RPBE run on bcc Mo(110)/melt-quenched Mo2O5/bcc Mo(110) junction with a Mo2O5 thickness of about 4 Å, the lowest in energy of 3 small samples, listed from the bottom up, close-packed rows parallel (remark: the same calculation in r2SCAN missed its lab check; a learned potential made the glass; the film has reacted with the leads; a small or negative work is unsure) finished: relaxed work of separation (at the weakest rigid cut) = -0.05 J/m²